Formula; Symmetry; Case; Theory; Remark; Result; observed
tetragonal CrMnO4; I4_1/a; -; r2SCAN+U; -; net magnetization 0.83 μ_B/atom; Mn0.5Cr0.5O2 (alloy, orthorhombically distorted rutile, CaCl2 type, Pnnm): saturation moment per atom 0.107 μB
monoclinic Ti2SiO6; C2; -; hybrid DFT (HSE06); -; theoretical E_gap 5.72 eV; -
CaLa3Mn3I; R-3m; -; DFT (PBE); -; formation energy per atom 0.16 eV/atom; -
tetragonal BiCaNa; P4/nmm; -; hybrid DFT (HSE06); -; "theoretical smallest valence-to-conduction band separation at the same k-point 0.73 eV; theoretical band gap with SOC 0.17 eV"; -
Cs2Co2O5; Cmcm; -; r2SCAN+U; -; "maximum atomic magnetic moment μ_max 2.80 Bohr magnetons; magnetic polarization J 0.00 T; energy advantage of parallel spin alignment over the best alternative arrangement -373 meV per magnetic atom"; -
monoclinic ReAlO4; C2/m; -; DFT (r2SCAN); -; net magnetization 0.00 μ_B/atom; -
RaNi2GeP; P4/nmm; -; DFT (r2SCAN); -; mean atomic volume 20.3 Å³ per atom; -
tetragonal Sb2O3; P4_2/m; -; DFT (PBE); -; theoretical E_gap 1.49 eV; Sb2O3 (phase not stated): band gap 4.2 eV
orthorhombic OsMoSi; Pnma; non-spin-polarized; DFT (r2SCAN); -; "shear modulus μ 99 GPa; Young's modulus (Y) 266 GPa"; -
orthorhombic YLiSF2; Cmcm; -; DFT (r2SCAN); -; formation energy per atom -3.24 eV/atom; -
AcCu3Tc4O12; Im-3; -; DFT (PBEsol); -; thermal pressure coefficient at 300 K (PBEsol) 4.91 MPa/K; -
cubic TlNaCs2H6; Fm-3m; -; AFQMC on cohesion (against r2SCAN); -; cohesive energy correction ΔE_coh from AFQMC 0.02 eV/atom; -
Tl5Tm2Bi3Te10; C2/m; -; DD-RSH-CAM; 4f levels left out; theoretical energy by which the lowest direct gap exceeds the band gap with the DD-RSH-CAM functional 0.02 eV; -
TiNi4Te; F-43m; -; DFT (r2SCAN); -; theoretical E_gap 0.00 eV; -
tetragonal Ni2Ti3Mg5; P4/mmm; -; DFT (PBE); -; net magnetization 0.00 μ_B/atom; -
orthorhombic CuRhGe; Pnma; -; DFT (r2SCAN); -; "density ρ 9.93 g cm⁻³; E_coh 4.66 eV/atom; electronic density of states at the Fermi level N(E_F) 0.41 per eV per atom"; -
orthorhombic FeCs2O3; Cmcm; -; r2SCAN+U; -; net magnetization 0.00 μ_B/atom; -
ThPt2; I4/mmm; -; r2SCAN+rVV10; -; formation energy per atom -1.30 eV/atom; -
Bi2CdS4; Pnma; -; r2SCAN+rVV10; -; net magnetization 0.00 μ_B/atom; -
orthorhombic Zn2SiS4; Pmc2_1; -; r2SCANh; -; net magnetization 0.00 μ_B/atom; -
Lu2TeO6; Pnnm; -; hybrid DFT (HSE06); -; mean atomic volume 14.4 Å³ per atom; -
RhPtGe; Pnma; -; DFT (r2SCAN); -; net magnetization 0.00 μ_B/atom; -
orthorhombic In2HoSmO6; Amm2; -; hybrid DFT (HSE06); 4f levels left out; theoretical E_gap 4.21 eV; -
orthorhombic Pa2SrO6; Immm; -; DFT (r2SCAN); -; "density ρ 8.78 g cm⁻³; E_coh 7.34 eV/atom"; -